formula & space group & case & method & remark & result \\
\hline
rutile tin(IV) oxide & - & Zr interstitial defect (Zr_i), in the lowest-energy configuration along its migration path & DFT-HSE06 & not checked against measurements & relaxation volume of the defect with charge +4, electron chemical potential at the VBM 17.6 Å3; relaxation volume ΔV_rel of the +4 charge state, Fermi energy at the conduction band edge 52.9 Å3 \\
the reaction MoO2F2* → MoOF2* + O* on Mo(110) precovered with 10.7 Si per nm² & - & 1.12 nm² cell & rev-vdW-DF2 & this method missed its lab check on clean surfaces' barriers; the barrier may be too high, as the path starts above the reactants' lowest state & transition-state energy referenced to the vapour-phase reactant -1.06 eV \\
gallium mononitride & - & Si interstitial defect (Si_i), N_defect = 1e20 cm^-3, charge state +2, free-carrier scattering omitted & r2SCAN + T-matrix and Boltzmann transport & this method missed its lab check on dopants that give free carriers; the defect's scattering is probably a little low; its structure depends on the supercell's size & mean phonon-defect scattering rate τ⁻¹ at 1 THz from the force-constant perturbation VK alone 0.11 ns⁻¹; mean phonon-defect scattering rate τ⁻¹ at 1.5 THz from the force-constant perturbation VK alone 0.66 ns⁻¹; mean phonon-defect scattering rate τ⁻¹ at 2 THz from the force-constant perturbation VK alone 2.6 ns⁻¹; mean phonon-defect scattering rate τ⁻¹ at 3 THz from the force-constant perturbation VK alone 62 ns⁻¹; mean phonon-defect scattering rate τ⁻¹ at 4 THz from the force-constant perturbation VK alone 100 ns⁻¹; mean phonon-defect scattering rate τ⁻¹ at 6 THz from the force-constant perturbation VK alone 120 ns⁻¹ \\
wurtzite AlN alloyed with B and La at 4.17% and 4.17% of the cation sites, respectively & - & zero stress, single Al44B2La2N48 SQS, lowest-energy unconstrained switching path found, 48 f.u. reversed & DFT-r2SCAN & not checked against measurements & energy barrier to polarisation reversal, ΔEb 68.5 meV per formula unit \\
rhenium & P63/mmc & substitutional Sc (ScRe) & PBEsol on r2SCAN geometries & not checked against measurements & dissolution energy of Sc, referenced to bulk Sc 1.20 eV \\
ordered Hf0.5Zr0.5O2 & Pc & oxygen divacancy (VO–VO), first O site with 2 Hf and 1 Zr neighbours (average 2.11 Å), second O site with 2 Hf and 2 Zr neighbours (average 2.19 Å), total moment 0 μB in the -2 charge state and 1 μB in the -3 state & DFT-HSE06 & one charge is never the lowest (negative U); the host also self-traps holes; such values missed their lab check & PL FWHM (0 K, hole capture, initial charge -3) 0.47 eV \\
atomic N adsorbed on fluorinated MgO(111), with 13.1 bridging F per nm² & - & coverage 1.09 per nm² & r2SCAN+rVV10 & not checked against measurements & ΔE_ads (negative means binding) -0.07 eV; adsorption energy using one-half the total energy of free N2 as the zero 4.73 eV \\
titanium carbosilicide & P63/mmc & Be diffusion via vacancies, substituting for Si, as a complex with a vacant Si site & RPBE on r2SCAN geometries & not checked against measurements; activation energies built on it missed their lab check & activation energy for migration within the (001) plane 0.77 eV; highest saddle-point energy for solute jumps, relative to the most stable solute–vacancy pair 0.72 eV \\
a-SiO2 with 4.1 surface OH sites per nm² & - & band of the skeletal bend at N bonded to two C and Hf (mixed with the skeletal bend at Hf bonded to N and three O; one mode per cell) at the reacting site after the step (O)2Hf(NEtMe)2* + H2O → (O)2Hf(NEtMe)(OH)* + HNEtMe (earlier: Hf(NEtMe)4 binds at O-H and loses NEtMe as HNEtMe, then the grafted group loses NEtMe as HNEtMe to another O-H), lateral cell size 1.5 nm² & rev-vdW-DF2 & such values missed their lab check in r2SCAN+rVV10; one small patch, and a learned potential made the glass; the product may have lower forms & harmonic frequency 432 cm-1 \\
indium gallium zinc oxide & P2/m & Hf-Li pair (HfIn–LiZn), Ga and Zn ordered in rows, charge +1, spin 1/2, on the In site with 6 O at a mean 2.19 Å, about C1 symmetry, nucleus: In with 6 O at 2.16 to 2.23 Å, 4.63 Å from the atom with the most spin & DFT-HSE06 & the isotropic part lacks core polarization & principal ¹¹⁵In hyperfine coupling constant of smallest magnitude -11.8 MHz; principal ¹¹⁵In hyperfine coupling constant of intermediate magnitude -13.1 MHz; largest-magnitude principal value of the ¹¹⁵In hyperfine tensor -13.2 MHz \\
pristine (0001) facet of β-phase Si3N4 & - & As atom (in AsH; bonded to H, and to N and Si of the surface) of reacted AsH3 (split into AsH (on N and Si), H (on Si) and H (on N)), θ = 0.67 nm⁻² & r2SCAN+rVV10 & the surface is metastable, as it has a lower form; other products may be lower & bonded As–H distance 1.53 Å; adsorbate–surface As–N bond length 2.00 Å; adsorbate–surface As–Si bond length 2.25 Å; z coordinate relative to the highest non-hydrogen atom of the slab without adsorbate 1.3 Å \\
amorphous SiO2 with one OH group to six Si (modelled as Si36O75H6) & - & one NO molecule, at one cell's bottleneck, centred 2.35 Å from the nearest atom of the undisturbed glass, closest contact N to O 2.58 Å & r2SCAN+rVV10 & not checked against measurements; the glass is a bond-switching model; the search can miss sites where the gas takes an electron or reacts & activation energy of permeability (peak of the lowest-barrier path across the glass, gas-phase reference) 0.06 eV; migration barrier from the lowest-energy site to the highest saddle point on the most favorable path through the glass 0.44 eV; ΔZPE (permeation barrier) 0.04 eV \\
otherwise H-saturated Ge(110) & - & reaction GeCl2(g) → GeCl2* (addition to dangling bonds; the Ge atom bridges the two sites) at two bonded surface atoms (bare Ge and bare Ge), 1.36 nm² slab cell & RPBE//r2SCAN+rVV10 & not checked against measurements; one of the step's bonds has already formed & adsorption energy of the reactant before it reacts (negative values mean binding) -0.19 eV \\
an NbOI2-type monolayer of TiOCl2 & - & uniform polarization reversal at fixed lattice & r2SCAN+rVV10 & not checked against measurements & Eb for polarization reversal 109.50 meV per 8-atom cell \\
outdiffusion of atomic oxygen at the aluminum/ruthenium-terminated RuAl(110) surface & - & O_sub → O_ads between lowest-energy sites, starting depth ≤ 2.15 Å, weakest-bound of 8 adatoms per cell (10.5 nm⁻²), the rest coadsorbed & r2SCAN+rVV10 + harmonic transition-state theory on rescaled rev-vdW-DF2 geometries and vibrations & not checked against measurements; the slab may have a lower magnetic state; the saddle leads to a state with another adatom moved & log₁₀(k/s⁻¹) at 200 °C 6.7; log₁₀(k/s⁻¹) at 300 °C 7.7; log₁₀(k/s⁻¹) at 400 °C 8.5 \\
amorphous Ga-Zn oxide (Ga:Zn = 1:2) & - & O atom (bonded to 1 Ga and 2 Zn; 3.45 Å from the defect) at an O vacancy holding one H (charge -1; as H on metal; the missing O was bonded to 1 Ga and 2 Zn; nearest metals Zn at 1.5 Å, Ga at 1.6 Å, Zn at 1.9 Å, Ga at 3.2 Å and Zn at 3.2 Å) & DFT-r2SCAN & not checked against measurements; a learned potential made the glass; metals trap two of the electrons, and in HSE06 such forms are almost never as stable as charge +1; without the cell's charged background, about 0.2 eV higher per unit of positive charge; with the core hole its sign may differ & O 1s binding energy shift in the initial-state approximation, relative to the O mean in the pristine film -0.24 eV; O 1s binding energy shift without final-state effects, relative to the same atom in the absence of the defect -0.06 eV \\
one Ca atom on free-standing monolayer 1T-HfSe2 with two Se vacancies, one in each face and as close as they can be & - & - & HSE06+rVV10 on r2SCAN+rVV10 geometries & the same calculation in r2SCAN+rVV10 missed its lab check; the empty opening is metastable & adsorption energy at the most stable site, relative to the isolated atom (positive = bound) 2.92 eV; energy of the lowest-energy site referenced to the adatom on the pristine sheet 0.16 eV \\
anatase (titanium(IV) oxide) & - & Co atom occupying a Ti lattice site (CoTi), charge -2, spin 3/2, about C2 symmetry, nucleus: Co with 6 O at 2.02 to 2.13 Å, part of the defect and with the most spin & r2SCAN on HSE06 geometries & not checked against measurements & quadrupolar coupling constant CQ of ⁵⁹Co 90.3 MHz \\
amorphous In-Ga-Zn oxide (In:Ga:Zn = 4:1:1) & - & O atom (bonded to 1 In, 1 Ga and 1 Zn; to 2 In, 1 Ga and 1 Zn without the defect; 2.86 Å from the defect) at an O vacancy (charge +2; the missing O was bonded to 2 In and 1 Ga; nearest metals In at 2.5 Å, Ga at 2.6 Å, In at 2.6 Å, In at 3.2 Å and In at 3.5 Å) & HSE06 on r2SCAN geometries & such values missed their lab check; a learned potential made the glass; the sign means little, as η is near 1 & ¹⁷O NMR quadrupolar coupling parameter C_Q -4.39 MHz \\
HfS2 (P-3m1) with P on 1.04% of the S sites (3.1×10²⁰ cm⁻³) & - & bulk layered structure, periodically repeated neutral impurities, r2SCAN+rVV10 lattice of the pure host, spin-orbit coupling not included & TASK on r2SCAN+rVV10 geometries & not checked against measurements & normalised unfolded VB group velocity vs. the undoped VB, at the one-hole-per-dopant Fermi level 0.95; surviving spectral weight of the unfolded band (VB, at the energy for 1 hole/dopant) 82 %; P character of the VB at the one-hole-per-dopant Fermi level 5.1 %; undoped valence-band weight on the to-be-substituted atom at EF for a hole density equal to the dopant density 1.0 % \\
initially bare monoclinic ZrO2(-111), after adsorbing 10.5 HBr per nm² & - & 1.33 nm² cell & r2SCAN+rVV10 & a rebuilt layer, which a real surface needn't reach & mean Bader charge of added Br bonded to 1 Zr -0.65 e \\
gaseous CH2FCl & - & name: chlorofluoromethane & binary-encounter-Bethe (BEB) theory on G0W0 levels//ωB97X-D3(BJ) & not checked against measurements & total cross section for ionization by electron impact at 12 eV 0.00981 Å²; total cross section for ionization by electron impact at 15 eV 0.588 Å²; total cross section for ionization by electron impact at 20 eV 1.89 Å²; total cross section for ionization by electron impact at 30 eV 4.12 Å²; total cross section for ionization by electron impact at 50 eV 6.22 Å²; total cross section for ionization by electron impact at 70 eV 6.83 Å² \\
ceria (ceric oxide) & Fm-3m & Pt atom occupying a Ce lattice site (PtCe), best-case growth conditions for incorporation, μ_Pt = 0 eV and μ_Ce = -8.97 eV with the elemental standard states as zero & r2SCAN with HSE06 band edges & not checked against measurements & formation energy in the +5 charge state with the Fermi level at the valence band maximum -1.94 eV; formation energy in the +4 charge state with the Fermi level at the valence band maximum -1.47 eV; formation energy in the +3 charge state with the Fermi level at the valence band maximum -0.81 eV; formation energy in the +2 charge state with the Fermi level at the valence band maximum 0.18 eV; formation energy in the +1 charge state with the Fermi level at the valence band maximum 1.61 eV; formation energy in the 0 charge state with the Fermi level at the valence band maximum 2.60 eV \\
interstitial H in a non-crystalline In-Ga-Sn mixed oxide (In:Ga:Sn = 4:1:1 by moles of metal) & - & 155-atom model no. 2 & HSE06 + transition-state theory with r2SCAN prefactors & a learned potential made the glass; the activation energy is too high, to judge by measurements on In-Ga-Zn oxides & activation energy of the defect's diffusivity at charge +1, 100 to 400 °C 1.12 eV; log10 of the pre-exponential factor of the diffusion coefficient in cm²/s, q = +1, from 100 to 400 °C -2.1 \\
InAlP2 (P-4m2) with Ge on 12.5% of the Al sites (1.4×10²¹ cm⁻³) & - & ordered alloy, periodic array of neutral dopants, at the undoped r2SCAN lattice, no spin-orbit coupling & TASK on r2SCAN geometries & not checked against measurements & VBM shift upon doping, with host-core alignment -0.025 eV; fraction of spectral weight preserved at the valence band edge 99 %; fraction of the valence band edge state on germanium 0.7 %; energy of the minority-spin valence band edge relative to the majority-spin edge 0.043 eV; CBM shift upon doping, with host-core alignment -0.039 eV; fraction of spectral weight preserved at the conduction band edge 99 % \\
amorphous In-Ga oxide (In:Ga = 2:1) & - & Ga atom (neighbours O at 1.88, 1.94, 1.98 and 2.04 Å; H at 1.67 Å; nearest metal In at 3.17 Å; 1.67 Å from the defect) at an O vacancy holding one H (charge -1; as H on metal; the missing O was bonded to 3 In and 1 Ga; nearest metals In at 1.9 Å, Ga at 2.1 Å, In at 2.1 Å, In at 2.6 Å and In at 3.3 Å) & HSE06 on r2SCAN geometries & such values missed their lab check; a learned potential made the glass; the structure isn't a minimum in HSE06; it may ionize in a larger cell; metals trap two of the electrons, and in HSE06 such forms are almost never as stable as charge +1; the sign means little, as η is near 1 & quadrupole interaction constant C_Q of the ⁷¹Ga nucleus 22.7 MHz; asymmetry parameter of the nuclear quadrupole interaction 0.90 \\
Ga2S2Se monolayer, α-In2Se3 structure, sulfur-gallium-selenium-gallium-sulfur from the bottom & - & coherent switching, fixed cell, transition state & r2SCAN+rVV10 & not checked against measurements & longest Ga-Se distance for 6-coordinate Ga 3.27 Å \\
intergranular diffusion of Zr along the Σ5 (310)[001] symmetrical tilt boundary in fcc Rh & - & - & RPBE & the same calculation in r2SCAN missed its lab check & substitutional zirconium energy relative to the most stable zirconium state there 0.00 eV; excess energy of interstitial or interstitialcy Zr over the most favorable Zr state there 0.80 eV \\
the gas-phase ligand exchange W(CH3)3Cl3 + Al(CH3)3 → W(CH3)4Cl2 + Al(CH3)2Cl & - & - & ωB97X-D3(BJ) & - & entropy change from separated reactants to the transition state on the singlet potential energy surface at 298 K and 1 bar -206.8 J/(mol K); ΔZPE‡ (singlet, relative to separated reactants) 9.6 kJ/mol \\
an O vacancy with added F near the interface of SiO2 on relaxed Si0.25Ge0.75(001) & - & 0.0 Å into the amorphous SiO2 from interface 1 & DFT-HSE06 & one site in one model; its depth differs with its charge; this method missed its lab check & ε(+1/0) − E_VBM, Si0.25Ge0.75 0.41 eV; ε(0/-1) − E_VBM, Si0.25Ge0.75 0.41 eV \\
α-aluminum(III) oxide & - & Cl-N pair (ClO–NO), charge +1, spin 1/2, about C1 symmetry, nucleus: N with 4 Al at 1.91 to 2.02 Å, part of the defect and with the most spin & r2SCAN on HSE06 geometries & - & ¹⁴N NQCC 5.67 MHz; Voronoi atomic spin population ρ 0.802 electrons \\
Li on Ta's site in amorphous Ta39Al14N47 & - & mean over sites & DFT-r2SCAN & a learned potential made the glass & electrons lost by Li according to Bader charge analysis 0.88 e; Bader region volume of the Li atom 3.2 Å3; local moment on the Li atom 0 μB; distance from Li to its nearest neighbor 2.07 Å \\